According to r2SCAN-D4//ωB97X-D3(BJ), the gas-phase ion-pair formation e⁻ + Nb(NEt2) → Nb⁻ + NEt2⁺ (rearranged) + e⁻ (remark: not checked against measurements; an atom's spin-orbit lowering may be too small) has an Eth (thermochemical, 0 K) of 8.08 eV.
At the DLPNO-CCSD(T)/CBS//B3LYP-D4 plus ωB97M-V/SMD solvation level, Si-Si scission by H2O(l) (Si model cluster: Si(OH)F₂-SiH₃) (associative route in pure H₂O, 3 explicit waters in addition to the reactants) (remark: this method missed its lab check; the change with temperature is unreliable) shows a decadic logarithm of the Eyring–Polanyi rate per bond in s⁻¹ at 80 °C in neat water of -4.4 and a decadic logarithm of the Eyring–Polanyi rate per bond in s⁻¹ at 160 °C in neat water of -2.8.
According to optB88-vdW//rev-vdW-DF2, MoOBr₂* → MoOBr* + Br* on the Mo/N-terminated β-Mo₂N(001) surface (remark: the same calculation in rev-vdW-DF2 missed its lab check) has a forward barrier Ea,fwd, referenced to the adsorbed reactant of 0.33 eV.
According to ωB97M-V//ωB97X-D3(BJ), gaseous Hf(OEt) (name: ethoxohafnium) (remark: spin-contaminated) has a cation relaxation energy (E_relaxed − E_neutral geometry) of -0.19 eV.
According to hybrid DFT (HSE06), a Hf_Al center in α-Al₂O₃ (charge state +1) has a Hf-O bond length (3 nearest O atoms) of 1.96 Å, a k_stretch(Hf–O) for the 3 nearest O atoms of 16.3 eV/Å², an interatomic distance r between Hf and its 4th–6th closest O atoms of 2.10 Å and a bond-stretching force constant k between Hf and its 4th through 6th closest O atoms of 6.0 eV/Å².
At the LAK ΔSCF on r2SCAN geometries level, an O atom (neighbours Ga at 1.86 Å (which has 4 O), In at 2.20 Å (6 O), In at 2.22 Å (5 O), In at 2.29 Å (5 O)) in low-density amorphous structure of InGaZnO₄ at 5.53 grams per cubic centimetre (quenched structure 1, no defects) (remark: not checked against measurements; a learned potential made the glass) shows an O 1s chemical shift in binding energy, referenced to the average of all O sites in the defect-free film of 0.40 eV.
According to LC-ωPBE-D3(BJ)/SMD//B3LYP-D4, the acidic hydrolysis of Si(OSiH₃)₂(NH₂)-OSiH₃ (a SiON cluster model) at the Si-O bond by H₃O⁺ in aqueous solution (3 additional explicit water molecules, 1 M etchant, associative mechanism) (remark: this method missed its lab check) has a ΔG‡(25 °C, largest rise from reactants or any earlier minimum) of 29.5 kJ/mol and a lg(k/s⁻¹) per bond from Eyring theory at 25 °C and c(etchant) = 1 mol/L of 7.6.
At the scalar-relativistic PBE0 level, a single gas-phase pair of neutral Sb and Lu atoms (lowest-energy electronic solution found, vs. two non-interacting atoms) (remark: not checked against measurements) shows a pair interaction energy at an interatomic distance of 0.4 Å of 8013.9 eV, a pair interaction energy at an interatomic distance of 0.45 Å of 5506.9 eV, a pair interaction energy at an interatomic distance of 0.5 Å of 3895.2 eV, a pair interaction energy at an interatomic distance of 0.6 Å of 2105.7 eV, a pair interaction energy at an interatomic distance of 0.7 Å of 1203.6 eV and a pair interaction energy at an interatomic distance of 0.8 Å of 707.7 eV.
According to DD-PBE0 on HSE06 geometries, the Mg_In–V_O center in bixbyite In₂O₃ (charge +2, spin 1/2, on the In site with 6 O at a mean 2.19 Å, about C1 symmetry, nucleus: In with 6 O at 2.17 to 2.19 Å, 3.68 Å from the atom with the most spin) (remark: the isotropic part lacks core polarization) has an indium-115 isotropic HFC constant of -47.3 MHz and a ¹¹⁵In anisotropic HF coupling A_aniso (A∥ = A_iso + 2A_aniso) of -0.94 MHz.
According to DFT (r2SCAN), a Sn_As center in GaAs (charge state -1) has a diagonal element of the isotropic on-site force-constant matrix of Sn of 12.5 eV/Å².
At the transition-state theory on optB88-vdW//r2SCAN+rVV10 level, MoOCl4 adsorbed on a full inhibitor layer of trimethoxy(propyl)silane (bound by Si(nPr)(OMe)3 → SiC5H13O2* + CH2O* + ½ H2; 2.0 per nm²), less one molecule per cell, on bare W(110) (1.48 nm² cell) (remark: not checked against measurements; the reference layer relaxed to a lower form; with estimated vibrations) shows an activation energy for molecular desorption from the Arrhenius equation at 400 °C of 5.75 eV, a base-10 logarithm of the rate constant for desorption of the intact molecule in s⁻¹ at 250 °C of -37.5, a base-10 logarithm of the rate constant for desorption of the intact molecule in s⁻¹ at 400 °C of -25.1 and a base-10 logarithm of the rate constant for desorption of the intact molecule in s⁻¹ at 550 °C of -17.3.
According to ωB97M-V//r2SCAN+rVV10, MoO2Cl2 adsorbed on a full inhibitor layer of pinacolborane (bound by HBpin + H* → BC6H12O2* + H2; 2.8 per nm²) on a-SiO₂ with a surface OH coverage of 4.1 per nm² (supercell area of 1.45 nm²) (remark: not checked against measurements; one patch of a glass that a learned potential made; the reference layer relaxed to a lower form; the slab has a lower form) has a molecular adsorption energy, E(surface + molecule) − E(surface) − E(molecule) of -0.51 eV.
At the rev-vdW-DF2//r2SCAN+rVV10 level, the reaction In(CH3)3(g) + NH2* → NH(In(CH3)2)* + CH4(g) (exchange with a surface group; the two bonds swap partners) at a surface In atom on otherwise H-terminated InN(0001) (fractional H surface coverage 0.75, In-H at a neighbouring site, slab supercell with 1.30 nm² surface area per side) (remark: not checked against measurements; a lower path may exist; the surface rearranged as it relaxed) shows an activation barrier from the adsorbed state of 1.06 eV, a TS energy vs. separated reactants of 0.60 eV, a backward barrier from the adsorbed products of 1.96 eV and an overall kinetic barrier for reaction and desorption (largest cumulative climb between any state and a later one) of 1.06 eV.
According to transition-state theory on optB88-vdW//r2SCAN+rVV10, MoCl5 adsorbed on Cu(111) (clean surface) (supercell area of 0.88 nm²) (remark: not checked against measurements) has an activation energy for molecular desorption from the Arrhenius equation at 250 °C of 2.58 eV, a base-10 logarithm of the rate constant for desorption of the intact molecule in s⁻¹ at 150 °C of -13.3, a base-10 logarithm of the rate constant for desorption of the intact molecule in s⁻¹ at 250 °C of -7.4, a base-10 logarithm of the rate constant for desorption of the intact molecule in s⁻¹ at 350 °C of -3.4 and a base-10 logarithm of the rate constant for desorption of the intact molecule in s⁻¹ at 450 °C of -0.6.
At the r2SCAN+rVV10 level, the band of the antisymmetric C-H stretch of CH3 bonded to N (the higher in wavenumber of 2 such; 3 modes per cell) at the reacting site after the step O-H* + Hf(NMe2)4 → O-Hf(NMe2)3* + HNMe2 on fully passivated Ge(100)-2×1 with one OH on each dimer atom along one side of the row and one H on each along the other (simulation cell of 1.3 nm²) (remark: the product may have lower forms) shows a bond length averaged over the stretching bonds of 1.094 Å and an interatomic force constant along the bond axis, from the Cartesian Hessian of 29.6 eV/Å².
At the PBEsol + Boltzmann transport with a constant mean free path level, antiperovskite Ti₃AlN (DFT-r2SCAN optimised crystal structure) (remark: the same calculation in r2SCAN missed its lab check; the lattice has imaginary phonons at 295 K in one or more functionals) shows an apparent carrier concentration from the magnitude of the mean Hall coefficient at 295 K of 1.35 ×10²² cm⁻³ and a Hall-effect mobility at 295 K per nm of carrier mean free path of 2.13 cm2/V·s.
According to DFT (r2SCAN), 3C-SiC:Ge (F-43m, [Ge] = 3.0×10²¹ cm⁻³, 6.25% of C sites) (neutral dopants in a periodic supercell, undoped r2SCAN lattice parameters, without SOC) (remark: not checked against measurements) has a shift of the valence band maximum on doping, referenced to the host atomic cores of 0.661 eV, an unfolded weight at the valence band edge Ev of 56 % and a VBM weight on Ge of 24 %.
According to DFT (r2SCAN), Pt on Si's site at the perfect 60° dislocation in Si (Fd-3m) (Burgers vector 1/2⟨110⟩, line along ⟨110⟩, glide plane (111), core structure: glide set, with a 5/7 ring and its core atoms paired along the line, one defect per 15.4 Å of line) (remark: this method missed its lab check; the clean dislocation would itself be charged) has a binding energy to the dislocation in charge state 0 (positive = attractive) of 1.65 eV.
At the DFT (r2SCAN) level, an O vacancy filled by one H in amorphous Ga₂O₃ (charge state +1, H bonded to Ga (1.56 Å), closest O 2.79 Å away from H) (remark: a learned potential made the glass; this method's wavenumbers just missed their lab check) shows a highest harmonic vibrational frequency of H of 1888 1/cm and a Bader charge of H of -0.42 e.
According to PBE0-D3(BJ)//ωB97X-D3(BJ), the gas-phase dissociation VO → V + O (remark: not checked against measurements; a ground state's spin is unsure) has a bond dissociation energy D_0 of 6.59 eV.
According to r2SCAN+rVV10, NF₃ on Ru(0001) bearing a (2×2) quarter layer of O at hcp sites (coverage 0.99 per nm², reacted: split into NF (on Ru) and 2 × F (on Ru), 2 F-N bonds opened) (remark: not checked against measurements; other products may be lower) has a reactive adsorption energy relative to the gas-phase molecule (negative = exothermic) of -5.64 eV.
According to B2GP-PLYP-D3(BJ)//ωB97X-D3(BJ), electron-impact dissociative attachment of Hf(O)H₂ gas forming HfH₂ and O⁻ (remark: not checked against measurements) has an Eth (thermochemical, 0 K) of 6.68 eV.
According to r2SCAN+rVV10, a 3-layer stack of MoS2 in AbA BcB AbA stacking (sites lettered from the bottom, anions in capitals, in an applied vertical field D/ε0, positive upward, atoms held fixed, steps are vacuum above minus below, without the applied field's own drop) (remark: not checked against measurements) has a ΔV at D/ε0 = 2 V/nm of 3079.4 mV.
At the PBEsol on rescaled r2SCAN geometries level, H trapped at a vacancy of Ti in TiSi (Pnma) (H next to 3 Ti and 4 Si) (remark: not checked against measurements) shows an Eb of interstitial H to the vacancy (no ZPE, Eb > 0 for attraction) of 0.23 eV and a H–vacancy binding energy (relative to interstitial H, positive for attraction, with r2SCAN ZPE correction) of 0.25 eV.
At the ωB97X-D3(BJ) level, gaseous SnF2(OH)2⁻ (doublet, anion of: difluorodihydroxotin) shows a Hirshfeld partial charge on tin of 0.43 e, a q_Hirshfeld per F atom of -0.40 e, a Hirshfeld partial charge of each hydroxide ligand of -0.31 e, a Hirshfeld ρs(Sn) of 0.63, a Hirshfeld spin on each F of 0.12 and a sum of the O and H Hirshfeld spin populations in each hydroxo ligand of 0.07.
According to PBEsol on r2SCAN+rVV10 geometries, a vacuum-separated ZrO₂ (111) slab containing 4 cation planes and constructed from the non-centrosymmetric orthorhombic structure (space group Pca2_1) (polar axis along c, 1×2 supercell, 1 O²⁻ transferred from the negative to the positive surface per 92 Å²) (remark: not checked against measurements) has an E_surf (mean of both faces) of 1.22 J/m², an energy above the bulk monoclinic (P21/c) polymorph of 488.9 meV per cation, a total energy of the corresponding bulk phase relative to the bulk m-phase (P21/c) of 52.3 meV per cation, a (E − E_bare)/N for N charge pairs placed on the film's surfaces of -0.441 eV and a vacuum level difference between the polar faces (positive minus negative) of 0.21 eV.
At the RPBE on r2SCAN geometries level, dissolved Ag in Rh (Fm-3m) (remark: the same calculation in r2SCAN missed its lab check on differences between solutes) shows an activation energy for vacancy-mediated diffusion at equilibrium, referenced to the most stable site of 3.25 eV.
At the HSE06 ΔSCF on r2SCAN geometries level, an In atom (with a share of the trapped electrons; neighbours O at 2.14, 2.18, 2.32, 2.33 and 2.36 Å; nearest metal Ga at 2.64 Å; 5.54 Å from the defect) at an O vacancy holding one H (charge -1; as H on metal; the missing O was bonded to 2 In and 1 Ga; nearest metals In at 1.8 Å, In at 2.2 Å, Ga at 2.9 Å, Ga at 3.2 Å and Ga at 3.2 Å) in amorphous indium gallium oxide with an atomic In:Ga ratio of 2:1 (remark: not checked against measurements; a learned potential made the glass; it may ionize in a larger cell; metals trap two of the electrons, and in HSE06 such forms are almost never as stable as charge +1; without the cell's charged background, about 0.2 eV higher per unit of positive charge) shows an In 3d chemical shift in binding energy, referenced to the average of all In sites in the defect-free film of -0.71 eV.
According to ωB97X-D3(BJ), gaseous InH2(OH)⁻ (doublet, anion of: dihydrido(hydroxo)indium) has a highest spin population (Hirshfeld) on one monatomic H ligand of the In center of 0.08 and a sum of Hirshfeld spin populations on O and H of the hydroxo ligand of 0.07.
At the ωB97M(2)//PBE0-D3(BJ) level, the gas-phase reaction TeHMe → Te + CH4 (remark: not checked against measurements; the products need a change of spin) shows a one-step activation enthalpy at 298 K of 168.1 kJ/mol.
At the r2SCAN+rVV10 level, Al(NMe2)3 adsorbed on TiN(111), with a full layer of NH in the places of the next N (adsorbed as the whole molecule, 1.08 per square nanometre) (remark: not checked against measurements; an idealized termination; counts from the monomer, though the vapour can be largely dimers) shows an adsorption energy (negative if bound) of -1.15 eV.
According to scalar-relativistic r2SCAN, a single gas-phase pair of neutral N and P atoms (lowest-energy electronic solution found) has an E(next) − E(lowest) for the electron configurations found at R = 0.1 Å of 0.03 eV, an E(next) − E(lowest) for the electron configurations found at R = 0.125 Å of 0.28 eV, an E(next) − E(lowest) for the electron configurations found at R = 0.7 Å of 0.84 eV and an E(next) − E(lowest) for the electron configurations found at R = 0.8 Å of 0.20 eV.